Compound & Case & Functional & Remark & Result \\
\hline
InGaZnO$_4$ (amorphous, low density, 5.53 g/cm³) & O atom (bonded to 1 In and 2 Ga; 2.64 Å from the defect) at an O vacancy (charge 0; the missing O was bonded to 2 In and 1 Ga; nearest metals Ga at 1.8 Å, In at 1.8 Å, In at 2.7 Å, Ga at 2.9 Å and Zn at 3.3 Å) & r2SCAN meta-GGA & not checked against measurements; a learned potential made the glass; with the core hole its sign may differ & O 1s BE shift (initial state only) vs. mean O BE of the defect-free film 0.40 eV; initial-state ΔBE(O 1s) vs. the same atom without the defect 0.06 eV \\
gas-phase dissociation WF5(OiPr) → WF5 + OiPr & - & ωB97M-V//ωB97X-D3(BJ) & not checked against measurements & 0 K bond dissociation energy 3.87 eV \\
amorphous In-Ga-Zn oxide (In:Ga:Zn = 3:1:1) & Zn atom (bonded to 4 O; 2.50 Å from the defect) at an O vacancy holding two H (charge 0; as two H on metals; the missing O was bonded to 3 In and 1 Ga; nearest metals Ga at 1.8 Å, In at 2.3 Å, In at 2.7 Å, In at 2.7 Å and In at 3.4 Å) & r2SCAN meta-GGA & not checked against measurements; a learned potential made the glass; with the core hole its sign may differ & Zn 1s BE shift (initial state only) vs. mean Zn BE of the defect-free film 0.00 eV; initial-state ΔBE(Zn 1s) vs. the same atom without the defect -0.12 eV \\
the reactant complex of the gas-phase ligand exchange TaBr5 + Al(C2H5)3 → Ta(C2H5)Br4 + Al(C2H5)2Br & singlet & ωB97X-D3(BJ) & - & S$_{rel}$ (298 K, 1 bar, separated reactants as zero) -195.4 J/(mol K); d(Ta–H) of the shorter extra bond linking the two reactants 2.28 Å; MBO(Ta–H) for the shorter additional inter-reactant bond 0.13; tantalum–hydrogen interatomic distance (longer additional reactant–reactant bond) 2.29 Å; Mayer BO (Ta-H, longer additional reactant–reactant bond) 0.13; net Hirshfeld charge on the first reactant moiety 0.12 e \\